DFT results

In9Pt13 [C2/m, no. 12], r²SCAN geometry, b < c < a setting by HSE06 -> mean Fermi velocity v_F 6.17 ×10⁵ m/s
a Si dangling bond (backed by two O and one Si) near the interface of SiO2 on Si(001) (model 2), 0.9 Å into the amorphous SiO2 from interface 1, total charge -1, reaction: Si-H + H in a bond of the channel → bare Si + H2 by r2SCAN + transition-state theory with a kT/h prefactor (remark: one path at one site in one model; the bonds that change differ from those named; an end point may not be fully relaxed; the same calculation in HSE06 missed its lab check) -> log10 of the forward rate constant (s⁻¹) from the ZPE-corrected barrier at 125 °C -0.2, log10 of the forward rate constant (s⁻¹) from the ZPE-corrected barrier at 400 °C 5.4, log10(k_reverse [s⁻¹]) at 125 °C, incl. ZPE 10.7, log10(k_reverse [s⁻¹]) at 400 °C, incl. ZPE 11.9
gaseous TaOBr2⁻, anion of: dibromooxotantalum by ωB97M-V//ωB97X-D3(BJ) -> ground-state multiplicity 1
F–Si(100)(2×1) with one Si–F bond per dimer atom, surface Si atom (bonded to 3 Si, and to Cl of the adsorbate; 1.5 Å below the adsorbate-free surface's top heavy atom) beside reacted BCl3 (split into BCl2F (with F from the slab, with no bond to the surface) and Cl (on Si)), θ = 0.85 nm⁻² by PBEsol ΔSCF on r2SCAN+rVV10 geometries (remark: its lab check passed, but had no case like this; other products may be lower) -> Si 2p3/2 XPS binding energy referred to the vacuum level of the surface before adsorption and calibrated to a single measured peak 106.41 eV, silicon 2p3/2 core-electron binding energy shift (ΔCEBE) from the same level in the substrate 0.78 eV
(101) surface of α-cristobalite SiO2 with a single-silanol density of 4.9 nm⁻², Ru atom (in a molecule with no bond to the surface; bonded to 10 C) of intact adsorbed RuCp2, θ = 0.61 nm⁻² by r2SCAN ΔSCF on r2SCAN+rVV10 geometries (remark: its lab check passed, but had no case like this; its calibration, in a metal, may not carry over; less sure for a transition metal in a compound) -> Ru 3d5/2 XPS binding energy referred to the vacuum level of the surface before adsorption and calibrated to a single measured peak 285.95 eV
InBr⁺ + Cl + 2e⁻ channel in electron ionization of gaseous InClBr by CCSD(T)//ωB97X-D3(BJ) (remark: not checked against measurements) -> E_th (thermochemical, 0 K) 11.09 eV
amorphous Si3N4 with 4.3 NH2 and 4.3 NH per nm², tetrakis(dimethylamido)hafnium adsorbed, 1.16 nm² cell by transition-state theory on r2SCAN+rVV10 (remark: not checked against measurements; one patch of a glass that a learned potential made; the adsorbed molecule has a nearly broken bond; the slab has a lower form) -> Arrhenius activation energy E_a,des for desorption of the intact molecule, T = 250 °C 1.10 eV, log10 of the desorption prefactor of the molecularly adsorbed species in s⁻¹ at 250 °C 23.6, lg(k_des/s⁻¹), molecular desorption, T = 150 °C 10.5, lg(k_des/s⁻¹), molecular desorption, T = 250 °C 13.0
monoclinic (P21/c) HfO2 with Sr on 3.12% of the cation sites and compensating vacancies on 1.56% of the O sites, clamped to the polar phase's (001) plane at +1% biaxial strain, in its own lowest orientation, one quasi-random Hf31SrO63 cell by PBEsol (remark: not checked against measurements) -> average low-frequency dielectric constant at constant strain 19.0, strain-clamped static relative permittivity normal to the film, longest cell axis out of plane and unique twofold axis in plane 16.0, ⟨ε_∞⟩ 4.92, lowest principal static dielectric constant at constant strain 15.7, second-largest principal static permittivity at constant strain 20.6, maximum principal value of the clamped static dielectric tensor (constant strain) 20.9
amorphous HfO2 surface with an OH density of 6.7 nm⁻², dichlorobis(cyclopentadienyl)hafnium adsorbed on a full inhibitor layer of acetic acid (bound by AcOH + OH* → C2H3O2* + H2O; 6.7 per nm²), less one molecule per cell,, supercell area of 1.19 nm² by transition-state theory on ωB97M-V//r2SCAN+rVV10 (remark: not checked against measurements; a better pose may have been missed; one patch of a glass that a learned potential made; with estimated vibrations) -> Arrhenius activation energy E_a,des for desorption of the intact molecule, T = 250 °C 0.77 eV, lg(k_des/s⁻¹), molecular desorption, T = 150 °C 8.5, lg(k_des/s⁻¹), molecular desorption, T = 250 °C 10.3, lg(k_des/s⁻¹), molecular desorption, T = 350 °C 11.4
zinc blende GeSi, germanium-site aluminum, ordered structure, -1 charge state, defect concentration 1×10²⁰ cm⁻³, electron-phonon scattering neglected by HSE06 (partly with r2SCAN force constants) + T-matrix and Boltzmann transport (remark: the same calculation in r2SCAN missed its lab check on dopants that give free carriers; the real, disordered material conducts heat much less well) -> relative reduction in κ_ph (300 K) 32 %, defect-induced thermal resistivity at 300 K 3.6 m K/kW
aqueous conversion of [Y(C6H4O2)(H2O)7]⁺ (capped square antiprismatic, singlet, ligand bound by 2 phenolic O) to [Y(C6H4O2)(H2O)5]⁺ (pentagonal bipyramidal, singlet, ligand bound by 2 phenolic O), balanced by liquid water; ligand, in any protonation state: catecholate by LC-ωPBE-D3(BJ)/SMD//B3LYP-D4 with no outer waters (remark: not checked against measurements) -> standard Gibbs energy change at 25 °C -24.5 kJ/mol
pristine rhodium (111) substrate, F atom (bonded to Ta; one of 3 alike) of intact adsorbed TaF5, θ = 1.01 nm⁻² by PBEsol ΔSCF on r2SCAN+rVV10 geometries (remark: its lab check passed, but had no case like this) -> F 1s XPS peak position on a Fermi-referenced binding-energy scale calibrated with one measured line 684.33 eV
Sc(cyclo[C(CH2)CHCHCHCH]) adsorbed on Al/Sc-terminated Al3Sc(111) by rev-vdW-DF2 (remark: this method missed its lab check) -> formation energy relative to Sc(s), CH4(g) and H2(g) 4.62 eV
wurtzite Al0.75Sc0.25N with La on 8.33% of the cation sites, (0001) film at +1% biaxial strain, one quasi-random Al32Sc12La4N48 cell, uniform polarization reversal through the layered hexagonal structure by LDA (remark: the same calculation in r2SCAN+rVV10 missed its lab check; real films switch at far lower fields) -> intrinsic E_c from the steepest slope of the path (forward) 22.3 MV/cm, intrinsic coercive field from max. dE/dP along the path, backward switching 21.2 MV/cm
amorphous indium-gallium oxide (3:1 In:Ga), In atom (bonded to 6 O; 3.17 Å from the defect) at interstitial H (charge +1; as a hydroxyl; nearest metals In at 2.6 Å, In at 2.7 Å, In at 2.8 Å, In at 2.9 Å and In at 3.0 Å) by HSE06 on r2SCAN geometries (remark: such values missed their lab check, which had only other elements; a learned potential made the glass; includes a lasting rearrangement of the glass) -> C_Q(¹¹⁵In) 185 MHz
gas-phase dissociative ionization e⁻ + LaCl3(NCMe) → LaCl3⁺ + MeCN + 2 e⁻, NCMe: acetonitrile by B2GP-PLYP-D3(BJ)//ωB97X-D3(BJ) (remark: not checked against measurements) -> E_th (thermochemical, 0 K) 11.34 eV
Al2BaSi2 [Pnma, no. 62], structure optimized with r2SCAN, axes chosen so that c > a > b by r2SCAN + SOC (remark: its Fermi surface is small, so slight doping could change this greatly) -> G/A (ballistic) across (001) 0.0230 ×10¹⁵ S/m², G/A (ballistic) across (100) 0.0348 ×10¹⁵ S/m², G/A (ballistic) across (010) 0.0553 ×10¹⁵ S/m², G/A (ballistic) across (110) 0.0528 ×10¹⁵ S/m², G/A (ballistic) across (101) 0.0310 ×10¹⁵ S/m², G/A (ballistic) across (011) 0.0523 ×10¹⁵ S/m²
aqueous [TaO(OH)5]²⁻, octahedral, singlet by ωB97M-V/SMD//B3LYP-D4 with 12 explicit outer waters -> average net IAO charge on all outer waters combined -0.68 e
reaction Ni(cyclo[C(CHCH3)CHCHCHCH])(EtCp)* → Ni(EtCp)* + cyclo[C(CHCH3)CHCHCHCH]* on Ni(111) by RPBE//rev-vdW-DF2 -> activation energy from the adsorbed reactant 0.09 eV
the gas-phase dissociative electron attachment e⁻ + SnF(NH2)3 → Sn(NH2)3 + F⁻ by CCSD(T)//ωB97X-D3(BJ) (remark: not checked against measurements) -> E_th (thermochemical, 0 K) 1.77 eV
aqueous cleavage of the Ge-O bond of Ge(OH)3-OSiH3 (a cluster model of SiGe's oxide) by H2O2 (keeping its O-O bond), associative attack at 1 molar etchant, with 3 more water molecules included explicitly by LC-ωPBE-D3(BJ)/SMD//B3LYP-D4 (remark: this method missed its lab check) -> ΔG_RC relative to isolated reactants (T = 25 °C) 24.9 kJ/mol, G(TS1) − G(separated reactants) for Ge–O bond formation with H transfer at 25 °C 54.9 kJ/mol, relative Gibbs energy of the intermediate adduct (25 °C, separated reactants taken as zero) 53.1 kJ/mol, ΔG(TS2, Ge–O cleavage + H transfer) vs. separated reactants at 25 °C 76.1 kJ/mol, relative Gibbs energy of the post-reaction complex (25 °C, separated reactants as zero) 45.2 kJ/mol
perovskite cell of 8 SrTiO3 units with 4 of its strontium atoms replaced by calcium, one quasi-random cell, (001) film at -2% biaxial strain, space group P42mc, pseudocubic axes a ≤ b by PBEsol (remark: not checked against measurements; the perovskite cell's tilts and polarity may come from its cation order; for one orientation of the dopants; omits the quantum motion that keeps real SrTiO3 non-polar; includes local shifts around the defects) -> mean polar off-centring of titanium along the a axis 0.000 Å, avg. Ti polar shift ∥ b 0.000 Å, average c-axis polar displacement of titanium atoms 0.230 Å
amorphous oxide with a metal composition of In:Ga:Zn = 3:2:1, In atom (bonded to 5 O; 3.87 Å from the defect) at an O vacancy (charge 0; the missing O was bonded to 2 In and 2 Ga; nearest metals In at 2.1 Å, In at 2.1 Å, Ga at 2.1 Å, Ga at 2.4 Å and In at 3.5 Å) by HSE06 on r2SCAN geometries (remark: such values missed their lab check, which had only other elements; a learned potential made the glass) -> C_Q(¹¹⁵In) 296 MHz
a-Al2O3 with Pt(111) top and bottom electrodes, Al atom (bonded to 6 O at 1.86 to 2.12 Å; 3.4 Å into the amorphous Al2O3 from the electrode's outer plane) in a stack by PBEsol ΔSCF on r2SCAN geometries (remark: atoms' shifts narrowly missed their lab check; one small model of the interface; the oxide's binding energies are probably too high) -> Fermi-level-referenced Al 2p binding energy (calibrated with one measured line) 74.26 eV
pristine cobalt (0001) substrate, surface Co atom (bonded to H and 9 Co; level with the adsorbate-free surface's top heavy atom; one of 2 alike) beside reacted trisilylamine (split into H8NSi3 (on Co) and H (on Co)), θ = 1.19 nm⁻² by PBEsol ΔSCF on r2SCAN+rVV10 geometries (remark: its lab check passed, but had no case like this; its calibration, in a metal, may not carry over; other products may be lower; about the mean of a spin-split line) -> Co 2p3/2 XPS peak position on a Fermi-referenced binding-energy scale calibrated with one measured line 778.19 eV
AlRh [Pm-3m, no. 221], substrate-free layer, 1.04 nm thick, parallel to the (100) plane, 7 atomic layers, Al-terminated on both sides, T = 300 K, transport along [010], projected onto atomic spheres by r²SCAN (remark: the relaxation wasn't fully converged; magnetic here, unlike the bulk, perhaps spuriously; functionals differ widely on its moments) -> ballistic conductance projected onto layer 1 from the top (Al), normalised to the total 7.7 %, ballistic conductance projected onto layer 2 from the top (Rh), normalised to the total 31.5 %, ballistic conductance projected onto layer 3 from the top (Al), normalised to the total 2.0 %, ballistic conductance projected onto layer 4 from the top (Rh), normalised to the total 17.5 %
an extra La atom in fluorosilicate glass (SiOF) with 7% F, charge +1, mean over cells by r²SCAN (remark: the glass is a bond-switching model; charge or spin leaves the guest in some cells) -> La Bader charge, transition-state configuration of migration 2.27 e, transition-state total magnetic moment for migration 0 μB, distance from La to its nearest atom at the transition state of migration 2.02 Å, strain energy of the glass at the transition state of migration 9.79 eV
cubic Y2O3 [Ia-3], Si on Y's site next to a vacancy of Y, charge -2, C1 symmetry by r²SCAN -> average Si–O bond length over 4 bonds to the defect Si 1.677 Å, total magnetic moment (spin contribution) 0 μB
dissociative attachment process e + TaF2 → F⁻ + TaF in the gas phase by PBE0-D3(BJ)//ωB97X-D3(BJ) (remark: not checked against measurements; a ground state's spin is unsure) -> E_th (thermochemical, 0 K) 3.43 eV
Sc-doped m-ZrO2 (P21/c), 18.8 cat% Sc, with 4.69% compensating O vacancies, fully relaxed, single Zr26Sc6O61 SQS by r2SCAN+rVV10 -> β angle 99.4 deg, cell volume divided by the number of cation sites 34.87 Å^3
ZrO2 (polar orthorhombic, No. 29) doped with Sc on 6.25% of cation sites and F on 3.12% of anion sites, zero external stress, single Zr30Sc2O62F2 SQS cell, concerted ferroelectric switching via tetragonal geometry by r²SCAN (remark: the same calculation in r2SCAN+rVV10 missed its lab check; real films switch at far lower fields) -> intrinsic E_c from the steepest slope of the path (forward) 11.6 MV/cm, intrinsic coercive field from max. dE/dP along the path, backward switching 10.0 MV/cm
4H-SiC [P6_3mc, no. 186], beryllium–hydrogen defect pair (Be_Si–H_i), 4H polytype, charge -1, nearly C3v symmetry, local vibrational mode: the highest of 4, mainly a stretch of C-H by PBEsol at r2SCAN's lattice (remark: rough, as the stretch pulls hard on its neighbours) -> harmonic vibrational frequency 3078 1/cm